formula & system & method & remark & log10 of the rate constant in s⁻¹ (200 °C) & log10 of the rate constant in s⁻¹ (300 °C) & log10 of the rate constant in s⁻¹ (400 °C) \\
\hline
near-surface diffusion of atomic P into the Ru(10$\bar{1}$0) slab & 1.4 P/nm², surface → subsurface (2.15–4.3 Å), most stable sites & RPBE + harmonic transition-state theory on rescaled rev-vdW-DF2 geometries and vibrations & not checked against measurements; the saddle leads to a state with a displaced host atom & -43.5 & -33.7 & -26.8 \\
near-surface diffusion of atomic H into the W(100) slab & H areal density 1.2 × 10¹⁴ cm⁻², depth 0–2.15 Å → 2.15–4.3 Å, lowest-energy subsurface site in each range, w/o tunneling & rev-vdW-DF2 + harmonic transition-state theory & this method missed its lab check & 8.9 & 9.7 & 10.2 \\
N in-diffusion at θ-CuAl$_2$(001) (Al termination) & weakest-bound N_ads of 4 per cell (5.5 atoms nm⁻²), starting in the first 2.15 Å below the surface and ending 2.15–5 Å below it, both at minimum-energy sites, coadsorbates staying on the surface & BEEF-vdW + harmonic transition-state theory on rescaled rev-vdW-DF2 geometries and vibrations & not checked against measurements; a whole plane shifted sideways, so it may depend on the slab's size & 2.2 & 4.1 & 5.4 \\
outward hopping of N atoms at the TiSi(210) surface with Si/Ti termination & axes b < c < a, the most weakly bound atom of an adsorbed layer of 5.1 N atoms/nm² (5 per cell), with the others left on the surface, from its most stable site up to 2.15 Å deep to that on the surface & RPBE + harmonic transition-state theory on rescaled rev-vdW-DF2 geometries and vibrations & not checked against measurements & 4.4 & 5.9 & 6.9 \\